First-principles data

Crystal & Case & Functional & Remark & ¹⁷O quadrupole coupling constant (C_Q) [MHz] & Asymmetry parameter of the nuclear quadrupole interaction \\
\hline
InGaZnO₄ in the amorphous state & O atom (bonded to 1 In, 1 Ga and 1 Zn; 2.70 Å from the defect) at an O vacancy holding two H (charge 0; as two H on metals; the missing O was bonded to 3 In and 1 Zn; nearest metals In at 1.8 Å, Zn at 2.0 Å, In at 2.2 Å, In at 2.6 Å and Ga at 3.5 Å) & DFT (r2SCAN) & such values missed their lab check; a learned potential made the glass; includes a lasting rearrangement of the glass & 4.96 & 0.60 \\